Task: estimate the PBEsol result for diffusion of Sn along the Σ9 (221)[1-10] symmetric tilt grain boundary of fcc Rh (remark: the same calculation in r2SCAN missed its lab check).
Answer: E_a along [1-10], with any defect formation energy included 2.18 eV, E_a along [11-4], with any defect formation energy included 2.52 eV, activation energy in the easiest direction minus the bulk value -1.57 eV and E_a,gb(min) − E_a,bulk + ΔE_seg -1.86 eV

Q: What does r²SCAN give for Ru diffusion in fcc Ir along the Σ3 (111) symmetric tilt grain boundary with tilt axis [1-10] (remark: this method missed its lab check)?
A: The E_a along [1-10], with any defect formation energy included is 3.73 eV and the E_a along [11-2], with any defect formation energy included is 3.73 eV.

Q: What does PBEsol give for F diffusion along the Σ11 (113)[1-10] symmetric tilt grain boundary in bcc Mo (remark: the same calculation in r2SCAN missed its lab check)?
A: The E_a along [1-10], with any defect formation energy included is 0.38 eV, the E_a along [33-2], with any defect formation energy included is 2.48 eV, the activation energy in the easiest direction minus the bulk value is -0.27 eV and the E_a,gb(min) − E_a,bulk + ΔE_seg is -2.88 eV.